Calculated properties

- the aqueous reaction C6H15FSi4 (SMILES F[Si]12C[SiH]3C[SiH](C[SiH](C3)C1)C2) + H2O → C6H17FOSi4 (SMILES C[SiH]1C[SiH]2C[SiH](C1)C[Si](O)(F)C2), undissociated molecules at 1 mol/L in pure water, no explicit solvent: r²SCAN-D4/SMD//B3LYP-D4 (remark: checked against only a few measurements) ΔG of reaction (25 °C) -65.1 kJ mol⁻¹